Computed values

Compound, Symmetry, Theory, Result
Y₃TiFe₈, #160, r2SCAN meta-GGA, site moments (Ti) -1.65 μB
Bi₂CoMnO₆, #15, r2SCAN+U, site moments (Co) 2.56 μB; site moments (Mn) 2.75 μB
KNp₂I₆, #162, r2SCAN+rVV10, site moments (Np) 4.16 μB
Sc₄TiAu₅, #123, r2SCAN meta-GGA, site moments (Ti) 1.03 μB
ZrNbMn4, R3m, r2SCAN meta-GGA, site moments (Zr) -0.43 μB; site moments (Nb) -0.88 μB
Sc4Co2NiIr, R-3m, r2SCAN meta-GGA, site moments (Co) 1.35 μB; site moments (Ni) 0.56 μB; site moments (Ir) 0.18 μB
K4TlCe3Se8, R-3m, r2SCAN+rVV10, site moments (Ce) 0.79 μB
C₃₀H₂₂Co₂N₄O₁₀, #2, r2SCAN+rVV10, site moments (Co) 2.51 μB
TiCrAs, #189, r2SCAN meta-GGA, site moments (Ti) -0.55 μB; site moments (Cr) 2.55 μB
La₃CmO₇, #63, r2SCAN meta-GGA, site moments (Cm) 5.05 μB
Sr2NiPtO6, P21/c, r2SCAN+U, site moments (Ni) 1.72 μB; site moments (Pt) 0.63 μB
K₃SrEu₂O₆, #12, r2SCAN meta-GGA, site moments (Eu) 5.86 μB
LaAg₆F₁₂, #148, r2SCAN meta-GGA, site moments (Ag) 0.32 μB
LiNpSn₂Br₈, #10, r2SCAN+U, site moments (Np) 3.78 μB
Ca₂UHfN₄, #10, r2SCAN meta-GGA, site moments (U) 1.29 μB
Na₅MnI₈, #65, r2SCAN+U+rVV10, site moments (Mn) 4.34 μB